Calculated properties

W$_{3}$Mo$_{3}$RuIr [R3, #146], neutral V$_{W}$, periodic cell with 32 atoms by HISS → mean density of states in a window of roughly ±0.4 eV centred on E$_{F}$ 0.693 states/eV per atom
Sc4CNSe2 [P2/m] by HSE06 → mean density of states in a window of roughly ±0.4 eV centred on E$_{F}$ 0.237 states/eV per atom
ScIrAu2 [P4/mmm], Ti substituting for Sc, 1 in 8 by SG4 → mean density of states in a window of roughly ±0.4 eV centred on E$_{F}$ 0.285 states/eV per atom
LaFeO$_{3}$ [Imma, #74] by PBEsol → mean density of states in a window of roughly ±0.4 eV centred on E$_{F}$ 0.559 states/eV per atom, spin polarization near the Fermi level -62.85 %, maximum local spin moment 2.431 Bohr magnetons [experiment: LaFeO3 (orthorhombic perovskite, Pnma): ordered moment 4.4 μB (for Fe, neutron diffraction)]
Pt$_{3}$Ag [I4/mmm, #139], Mg$_{Ag}$, site fraction 1/8 by PBEsol → mean density of states in a window of roughly ±0.4 eV centred on E$_{F}$ 1.049 states/eV per atom
MgRuNiAl [F-43m], neutral Mg-on-Ni antisite, 32-atom cell by PBEsol → mean density of states in a window of roughly ±0.4 eV centred on E$_{F}$ 0.392 states/eV per atom
ZrAg$_{5}$ [P4/mmm, #123], Cu$_{Ag}$ (site 3 of 3), site fraction 1/20 by PBEsol → mean density of states in a window of roughly ±0.4 eV centred on E$_{F}$ 0.481 states/eV per atom
triclinic RhBi$_{2}$ by v2-sregTM → mean density of states in a window of roughly ±0.4 eV centred on E$_{F}$ 0.316 states/eV per atom
Mn$_{5}$Fe [P-6m2, #187] by HSE06 → mean density of states in a window of roughly ±0.4 eV centred on E$_{F}$ 0.680 states/eV per atom, Voigt–Reuss–Hill shear modulus 125.2 GPa, aggregate Young's modulus Y (VRH) 333.8 GPa, frequency of the highest optical mode at Γ in the computed cell 340.7 cm⁻¹, alloy formation energy referenced to the P6/mmm phases of iron and manganese 289.3 meV/atom, Poisson's ratio ν$_{H}$ in the Hill approximation 0.333
Ta$_{3}$MoC$_{2}$ [P3m1, #156] by v2-sregTM → mean density of states in a window of roughly ±0.4 eV centred on E$_{F}$ 0.334 states/eV per atom
Y$_{9}$Al$_{3}$N$_{2}$ [P-3m1, #164] by r2SCAN+SOC → mean density of states in a window of roughly ±0.4 eV centred on E$_{F}$ 0.677 states/eV per atom
SrCuGa$_{6}$ [P4/mmm, #123], neutral V$_{Ga}$ (next to 5 Ga), periodic cell with 32 atoms by r2SCAN+rVV10 → mean density of states in a window of roughly ±0.4 eV centred on E$_{F}$ 0.272 states/eV per atom
CoNi$_{7}$ [P-6m2, #187], neutral V$_{Ni}$ (site 2 of 3), periodic cell with 24 atoms by optPBE-vdW → mean density of states in a window of roughly ±0.4 eV centred on E$_{F}$ 1.532 states/eV per atom, spin polarization near the Fermi level -68.33 %, M$_{tot}$ per cell 17.34 Bohr magnetons, maximum local spin moment 1.781 Bohr magnetons
Pd2Al [Pnma], Mo substituting for Pd (site 2 of 2), 12.5% Mo by HSE06 → mean density of states in a window of roughly ±0.4 eV centred on E$_{F}$ 0.393 states/eV per atom
La$_{2}$MnPd$_{3}$Sb$_{4}$ [C222, #21] by PBEsol (remark: not the ground state) → mean density of states in a window of roughly ±0.4 eV centred on E$_{F}$ 0.559 states/eV per atom, spin polarization near the Fermi level -29.14 %, maximum local spin moment 3.534 Bohr magnetons
TiNb$_{5}$Al$_{2}$C$_{4}$ [P3m1, #156] by r2SCAN+D3(BJ) → mean density of states in a window of roughly ±0.4 eV centred on E$_{F}$ 0.297 states/eV per atom
Hf$_{2}$GeSb [P6$_{3}$/mmc, #194], neutral Ge$_{Hf}$, periodic cell with 32 atoms by PBEsol → mean density of states in a window of roughly ±0.4 eV centred on E$_{F}$ 0.462 states/eV per atom
Be17Ta2 [R-3m], neutral Ta vacancy, 38-atom cell by HSE06 → mean density of states in a window of roughly ±0.4 eV centred on E$_{F}$ 0.149 states/eV per atom
Ba$_{2}$Nb$_{5}$O$_{9}$ [P4/mmm, #123], Ta$_{Ba}$, site fraction 1/4 by r2SCAN → mean density of states in a window of roughly ±0.4 eV centred on E$_{F}$ 0.183 states/eV per atom
L12 VPd$_{3}$, Al$_{Pd}$, site fraction 1/24 by PBEsol → mean density of states in a window of roughly ±0.4 eV centred on E$_{F}$ 0.981 states/eV per atom, spin polarization near the Fermi level 81.37 %, M$_{tot}$ per cell 11.9 Bohr magnetons, maximum local spin moment 1.552 Bohr magnetons
Ga$_{3}$NAsSb [Cm, #8], neutral V$_{Ga}$ (site 1 of 3), periodic cell with 36 atoms by r2SCAN+SOC → mean density of states in a window of roughly ±0.4 eV centred on E$_{F}$ 0.165 states/eV per atom
ScNbCo$_{4}$ [F-43m, #216], Zn$_{Co}$, site fraction 1/16 by SOGGA11 → mean density of states in a window of roughly ±0.4 eV centred on E$_{F}$ 1.312 states/eV per atom
ZrIr$_{2}$Zn [Fm-3m, #225], Au$_{Ir}$, site fraction 1/16 by r2SCAN → mean density of states in a window of roughly ±0.4 eV centred on E$_{F}$ 0.314 states/eV per atom
NbIr7 [Fm-3m], neutral Ir vacancy (next to 12 Ir), 32-atom cell by r2SCAN → mean density of states in a window of roughly ±0.4 eV centred on E$_{F}$ 0.722 states/eV per atom